Simulation summary

Within harmonic transition-state theory on optB88-vdW//rev-vdW-DF2, the surface reaction NH<sub>3</sub>* → NH<sub>2</sub>* + H* over Rh(111) in the presence of 1.3 adsorbed acac groups per nm² (1.57 nm² cell, acac: acetylacetonate) (remark: the same calculation in rev-vdW-DF2 missed its lab check on clean surfaces' barriers) is found to have a log10 of the forward rate constant in s⁻¹ (200 °C) of -0.1, a log10 of the forward rate constant in s⁻¹ (300 °C) of 2.2, a log10 of the forward rate constant in s⁻¹ (400 °C) of 3.9 and a log10 of the backward rate constant in s⁻¹ (300 °C, per site at unit coverages) of 4.4.